Simulation summary

Crystal  Case  Theory  Remark  Result
cleavage of hydrogen from surface-bound CH₂CHC, with CHCHC and H both staying adsorbed, on NiSi₂(111) terminated by silicon  -  harmonic transition-state theory on RPBE//rev-vdW-DF2  -  log10(kf/s⁻¹) at 200 °C -1.2; log10(kf/s⁻¹) at 300 °C 1.3; log10(kf/s⁻¹) at 400 °C 3.1; log10 of the site-normalized backward rate constant in s⁻¹ at unit coverages, 300 °C 1.7
fragmentation CH₂NH₂(a) → CH₂(a) + NH₂(a) on (210)-oriented HfSi with silicon termination (axis convention b < c < a)  -  harmonic transition-state theory on rev-vdW-DF2  this method missed its lab check on barriers  log10(kf/s⁻¹) at 200 °C 4.1; log10(kf/s⁻¹) at 300 °C 5.8; log10(kf/s⁻¹) at 400 °C 7.0; log10 of the site-normalized backward rate constant in s⁻¹ at unit coverages, 300 °C -1.8
the reaction CHNH* → CNH* + H* on Ni/Si-terminated NiSi(010) (axes b < a < c)  -  harmonic transition-state theory on optB88-vdW//rev-vdW-DF2  the same calculation in rev-vdW-DF2 missed its lab check on barriers  log10(kf/s⁻¹) at 200 °C -0.1; log10(kf/s⁻¹) at 300 °C 2.2; log10(kf/s⁻¹) at 400 °C 3.8; log10 of the site-normalized backward rate constant in s⁻¹ at unit coverages, 300 °C 6.5
fragmentation of adsorbed Nb(CH₃O)₂ into Nb(CH₃O) and CH₃O adspecies on Si-terminated NbSi₂(101̄2)  -  harmonic transition-state theory on RPBE//rev-vdW-DF2  the saddle has no imaginary mode on a rigid slab  log10(kf/s⁻¹) at 200 °C 12.7; log10(kf/s⁻¹) at 300 °C 12.7; log10(kf/s⁻¹) at 400 °C 12.7; log10 of the site-normalized backward rate constant in s⁻¹ at unit coverages, 300 °C 9.7
dissociation of MoO(OH)Cl₂* into MoOCl₂* and OH* on Mo/N-terminated β-Mo₂N(001)  -  harmonic transition-state theory on optB88-vdW//rev-vdW-DF2  the same calculation in rev-vdW-DF2 missed its lab check on barriers  log10(kf/s⁻¹) at 200 °C 1.6; log10(kf/s⁻¹) at 300 °C 3.7; log10(kf/s⁻¹) at 400 °C 5.2; log10 of the site-normalized backward rate constant in s⁻¹ at unit coverages, 300 °C 10.1
CCCCC* → CCC* + C2* on Si-terminated IrSi(011) (b < a < c)  -  harmonic transition-state theory on RPBE//rev-vdW-DF2  -  log10(kf/s⁻¹) at 200 °C -2.7; log10(kf/s⁻¹) at 300 °C -0.1; log10(kf/s⁻¹) at 400 °C 1.8; log10 of the site-normalized backward rate constant in s⁻¹ at unit coverages, 300 °C 4.3
the reaction CH2C(C)CH* → CH2CC* + CH* on Ru(0001)  -  harmonic transition-state theory on rev-vdW-DF2  this method missed its lab check on barriers  log10(kf/s⁻¹) at 200 °C 5.6; log10(kf/s⁻¹) at 300 °C 7.0; log10(kf/s⁻¹) at 400 °C 8.0; log10 of the site-normalized backward rate constant in s⁻¹ at unit coverages, 300 °C 1.3
*CHOH → *COH + *H over Cu(111)  -  harmonic transition-state theory on RPBE//rev-vdW-DF2  -  log10(kf/s⁻¹) at 200 °C 5.8; log10(kf/s⁻¹) at 300 °C 7.1; log10(kf/s⁻¹) at 400 °C 8.0; log10 of the site-normalized backward rate constant in s⁻¹ at unit coverages, 300 °C 8.0
*SiCl₃CH₃ → *SiCl₂CH₃ + *Cl over W(110)  -  harmonic transition-state theory on r2SCAN+rVV10//rev-vdW-DF2  the same calculation in rev-vdW-DF2 missed its lab check on barriers  log10(kf/s⁻¹) at 200 °C 10.6; log10(kf/s⁻¹) at 300 °C 10.9; log10(kf/s⁻¹) at 400 °C 11.1; log10 of the site-normalized backward rate constant in s⁻¹ at unit coverages, 300 °C -11.5; log10 of the reactive sticking coefficient at 300 °C 0.0
H loss from cyclo[CH₂CH₂CH₂CH₂CH₂]* to the surface, giving cyclo[CH₂CH₂CH₂CH₂CH]* + H*, on Al/Sc-terminated Al₃Sc(111)  -  harmonic transition-state theory on optB88-vdW//rev-vdW-DF2  the same calculation in rev-vdW-DF2 missed its lab check on barriers  log10(kf/s⁻¹) at 200 °C 2.4; log10(kf/s⁻¹) at 300 °C 4.1; log10(kf/s⁻¹) at 400 °C 5.3; log10 of the site-normalized backward rate constant in s⁻¹ at unit coverages, 300 °C 4.9; log10 of the reactive sticking coefficient at 300 °C -7.8
the reaction CH* → C* + H* on Si-terminated ZrSi2(021) (axes c < a < b)  -  harmonic transition-state theory on optB88-vdW//rev-vdW-DF2  the same calculation in rev-vdW-DF2 missed its lab check on barriers  log10(kf/s⁻¹) at 200 °C -2.8; log10(kf/s⁻¹) at 300 °C 0.0; log10(kf/s⁻¹) at 400 °C 2.0; log10 of the site-normalized backward rate constant in s⁻¹ at unit coverages, 300 °C -0.1
the reaction CH2CHCH* + O* → CH2CHC* + OH* on Rh(111)  -  harmonic transition-state theory on rev-vdW-DF2  this method missed its lab check on barriers  log10 of the forward rate constant in s⁻¹ at 200 °C, per site at unit coverages 1.2; log10 of the forward rate constant in s⁻¹ at 300 °C, per site at unit coverages 3.3; log10 of the forward rate constant in s⁻¹ at 400 °C, per site at unit coverages 4.8; log10 of the site-normalized backward rate constant in s⁻¹ at unit coverages, 300 °C 3.6
*Ti(NH)F₃ → *Ti(NH)F₂ + *F on the N/Ti-terminated TiN(100) facet  -  harmonic transition-state theory on r2SCAN+rVV10//rev-vdW-DF2  the same calculation in rev-vdW-DF2 missed its lab check on barriers  log10(kf/s⁻¹) at 200 °C -5.5; log10(kf/s⁻¹) at 300 °C -2.1; log10(kf/s⁻¹) at 400 °C 0.3; log10 of the site-normalized backward rate constant in s⁻¹ at unit coverages, 300 °C 5.3
Al(Me-amd)(CH₃)* → Al(Me-amd)* + CH₃* on the Al/Rh-terminated RhAl(110) surface  Me-amd: N,N'-dimethylacetamidinate  harmonic transition-state theory on rev-vdW-DF2  this method missed its lab check on barriers  log10(kf/s⁻¹) at 200 °C 5.9; log10(kf/s⁻¹) at 300 °C 7.3; log10(kf/s⁻¹) at 400 °C 8.2; log10 of the site-normalized backward rate constant in s⁻¹ at unit coverages, 300 °C 6.9
reaction CCCC* → 2 C2* on Si-terminated MnP-type RhSi(011) (axes b < a < c)  -  harmonic transition-state theory on r2SCAN+rVV10//rev-vdW-DF2  the same calculation in rev-vdW-DF2 missed its lab check on barriers  log10(kf/s⁻¹) at 200 °C -10.7; log10(kf/s⁻¹) at 300 °C -6.7; log10(kf/s⁻¹) at 400 °C -3.8; log10 of the site-normalized backward rate constant in s⁻¹ at unit coverages, 300 °C -1.3
elementary step CH₃CC* → CH₂CC* + H* on the Si-terminated (011) surface of PtSi (axes b < a < c)  -  harmonic transition-state theory on rev-vdW-DF2  this method missed its lab check on barriers  log10(kf/s⁻¹) at 200 °C 0.5; log10(kf/s⁻¹) at 300 °C 2.5; log10(kf/s⁻¹) at 400 °C 3.9; log10 of the site-normalized backward rate constant in s⁻¹ at unit coverages, 300 °C 1.0